Within optB88-vdW, MgCdSeTe (I212121) (remark: doubtful: it includes the strain energy of another functional's geometry) is found to have a formation energy of -0.81 eV per atom.
Within LDA, intermetallic HfZrSn (#189) (remark: doubtful: it includes the strain energy of another functional's geometry) is found to have a formation energy of -0.47 eV per atom.
Mg2TiO4 (P4122) was studied in r2SCAN, where its formation energy equals -3.16 eV per atom. Measurements on Mg2TiO4 (Fd-3m) find a formation enthalpy of -2164 kJ/mol (298 K).
A 2D sheet of ordered Sn₀.₅Ge₀.₅S₀.₅Te₀.₅ (#6) (1-layer slab) was studied in LDA, where its formation energy equals -0.15 eV per atom.
Within PET-MAD-S 1.6 (machine-learned potential), Cd3Hg2Se3S2 (Cm) is found to have a formation energy of -0.56 eV per atom.
LiFePb₂O₆ (lithium iron lead oxide) (#15) was studied in HSE06 (remark: not the ground state; doubtful: it includes the strain energy of another functional's geometry), where its formation energy equals -1.13 eV per atom.
Ge₅Si₂C₉ (#6) was studied in PBEsol, where its formation energy equals 0.72 eV per atom.
ordered PdPtNi₂Si₀.₅Ge₁.₅ (#6) was studied in MACE-MPA-0 (machine-learned potential), where its formation energy equals -0.47 eV per atom.
Zr₃Ti₃CoSe₂ (zirconium titanium cobalt selenide) (#189) was studied in MACE-MPA-0 (machine-learned potential), where its formation energy equals -0.72 eV per atom.
intermetallic TiNbMnRu (#99) was studied in HSE06 (remark: doubtful: it includes the strain energy of another functional's geometry), where its formation energy equals -0.19 eV per atom.
ZrNbTa2SiGe (Imm2) was studied in MACE-MPA-0 (machine-learned potential), where its formation energy equals -0.52 eV per atom.
Within r2SCAN+D3(BJ)-ATM, BaMgBiF (barium magnesium bismuth fluoride) (#129) is found to have a formation energy of -2.11 eV per atom.
Within MACE-MPA-0 (machine-learned potential), ordered Hg₀.₅Zn₀.₅S₀.₇₅Se₀.₂₅ (#8) is found to have a formation energy of -0.45 eV per atom.
Within r2SCAN+rVV10, ordered In₀.₆Ga₀.₄As₀.₈Sb₀.₂ (#160) is found to have a formation energy of -0.29 eV per atom.
As₂SO (#2) was studied in SCAN+rVV10, where its formation energy equals -0.43 eV per atom.
intermetallic Mg₂HfGa₅ (#139) was studied in HSE06 (remark: doubtful: it includes the strain energy of another functional's geometry), where its formation energy equals -0.22 eV per atom.
Within PBEsol, Ga₅As₃Se₃ (#25) is found to have a formation energy of -0.42 eV per atom.
Cu2SiSSe2 (Cmc21) was studied in PBEsol, where its formation energy equals -0.33 eV per atom.
Within SevenNet-0 (machine-learned potential), a sheet of alpha-SnO (P4/nmm) (1 layer) (remark: doubtful: it includes the strain energy of another functional's geometry) is found to have a formation energy of -1.30 eV per atom.
intermetallic Fe₆Ga (#166) was studied in r2SCAN, where its formation energy equals -0.07 eV per atom.
Within PBEsol, Cs₂NH₅ (#8) is found to have a formation energy of -0.31 eV per atom.
Within r2SCAN+D4, ordered In₀.₈Al₀.₂As₀.₆Sb₀.₄ (#8) (remark: doubtful: it includes the strain energy of another functional's geometry) is found to have a formation energy of -0.32 eV per atom.
Within HSE06, ZrAu (P4/mmm) (remark: doubtful: it includes the strain energy of another functional's geometry) is found to have a formation energy of -0.46 eV per atom.
Within PBEsol, NiPtO3 (R-3) (remark: not the ground state) is found to have a formation energy of -0.60 eV per atom.